Al2AgY (R-3m), (0001) face by DFT (r2SCAN) (remark: on the YAg2 side of (0001), with the saddle 0.28 eV below the gas) -> energy barrier for dissociating gaseous H2O on the surface (r²SCAN) 0.00 eV
AlAuNi2 (P4/mmm), (1 1 0) face by DFT (r2SCAN) (remark: on (110), with the saddle 0.11 eV below the gas) -> energy barrier for dissociating gaseous H2O on the surface (r²SCAN) 0.00 eV